Calculated properties

Formula; Symmetry; Functional; Remark; Energy of mixing ΔE_mix (reference states: Ga₂AlSb₃ and Ga₂AlAs₃, both in space group Cm) [meV per atom]
Ga4Al2SbAs5; Cm; optB88-vdW; doubtful: it includes the strain energy of another functional's geometry; 14.61